Calculated properties

Cm6NiSb2 [No. 71]
functional: DFT (r2SCAN)
remark: the magnetic order is undecided
maximum magnetic moment on an individual atom: 7.32 μ_B
saturation magnetisation μ_0M_s: 1.41 T
absolute spin polarisation at the Fermi level: 24 %
FM stabilisation energy against the most favourable competing order: -37 meV per magnetic atom

Zn2FeScO5 [No. 194]
functional: r²SCAN+U
ΔE_f: -2.17 eV per atom

Mg2HfZrO6 [No. 146]
functional: DFT (r2SCAN)
shear modulus G: 80 GPa
modulus of elasticity: 205 GPa

GaTi2TaO8 [No. 10]
functional: r²SCANh
calculated bandgap energy: 3.54 eV

LiNbFeAl [No. 216]
functional: DFT (r2SCAN)
incompressibility: 122 GPa

GeSeS3 [No. 5]
functional: r²SCAN+rVV10
ΔE_f: -0.13 eV per atom

MnZr3N5 [No. 83]
functional: DFT (r2SCAN)
ΔE_f: -1.47 eV per atom

Ti2Ag [No. 164]
functional: DFT (r2SCAN)
calculated bandgap energy: 0.00 eV

ordered Sn0.5Ge0.5O2 [No. 60]
functional: r²SCAN+rVV10
energy relative to competing phases: 1 meV/atom
crystal binding energy relative to isolated atoms: 5.08 eV per atom

α-nickel(II) molybdate
functional: r²SCAN+U
mean atomic volume: 12.3 Å³/atom

MgSc2TaS6 [No. 74]
functional: DFT (r2SCAN)
theoretical density: 3.77 g cm⁻³
energy relative to competing phases: 38 meV/atom
crystal binding energy relative to isolated atoms: 5.31 eV per atom

ZrSn2Se6 [No. 166]
functional: r²SCAN+rVV10
calculated bandgap energy: 0.57 eV

AuInMoS4 [No. 3]
functional: r²SCAN+rVV10
ΔE_f: -0.65 eV per atom

ZnTiSb2O6 [No. 2]
functional: r²SCAN+rVV10
theoretical density: 5.58 g cm⁻³
energy relative to competing phases: 8 meV/atom
crystal binding energy relative to isolated atoms: 5.00 eV per atom

Cu2Zn3NiV4O16 [No. 12], transition: Curie
functional: HSE06 fit to orders
Curie-Weiss temperature from HSE06 energy mapping: -9 K

LiMgZnAlTe4 [I-4]
functional: r²SCAN+rVV10
calculated bandgap energy: 2.13 eV

CaBe5P4 [No. 160]
functional: DFT (r2SCAN)
theoretical density: 2.36 g cm⁻³
energy relative to competing phases: 66 meV/atom
crystal binding energy relative to isolated atoms: 3.99 eV per atom

C-type ferric metaphosphate
functional: r²SCAN+U
shear modulus G: 49 GPa
modulus of elasticity: 115 GPa

Au2GaSi2 [No. 11]
functional: DFT (r2SCAN)
theoretical density: 8.93 g cm⁻³
energy relative to competing phases: 10 meV/atom
crystal binding energy relative to isolated atoms: 3.89 eV per atom
density of states at the Fermi level: 0.25 per eV per atom

Ca3AsP [No. 62]
functional: DFT (r2SCAN)
mean atomic volume: 26.1 Å³/atom

ScAlO3 perovskite [Pnma]
functional: the RPA on formation and cohesion (on r²SCAN's orbitals)
formation energy in the random phase approximation: -3.62 eV per atom
cohesive energy in the random-phase approximation: 6.53 eV per atom

RbTiTe2 [R-3m], double counting: fixed, bands: pbesol, kelvin: 600
functional: PBEsol+DMFT at 600 K with a fixed double counting, paramagnetic
paramagnetic DMFT band gap: 0.0 eV
DMFT mass enhancement 1/Z: 2.07
DMFT Sommerfeld coefficient per mole of formula units: 34.0 mJ/(mol K²)
largest dynamically screened local magnetic moment along a single axis in the paramagnetic phase (DMFT): 0.87 μ_B
largest single-axis instantaneous local moment from dynamical mean-field theory: 1.66 μ_B

VGe [No. 221], non-spin-polarized
functional: DFT (r2SCAN)
ΔE_f: 0.08 eV per atom

Be2AlO2N [Cmc21]
functional: AFQMC on cohesion (with the RPA's size correction)
AFQMC atomization energy per atom: 5.98 eV per atom
correlation share of E_coh: 28 %